## hydroxylated monoclinic HfO2(-111) surface (2.3 terminal OH/nm², 2.3 bridging OH/nm²), surface Hf atom (bonded to 6 O, and to F of the adsorbate; 1.9 Å below the adsorbate-free surface's top heavy atom) beside intact adsorbed hexafluorobutadiene, 0.76 nm⁻² coverage
PBEsol ΔSCF on r2SCAN+rVV10 geometries results
remark: its lab check passed, but had no case like this; its calibration, in a metal, may not carry over; a bond of the surface opens; less sure for a transition metal in a compound
EB(Hf 4f7/2) (adsorbate-free surface E_vac = 0, calibrated to one experimental line): 21.16 eV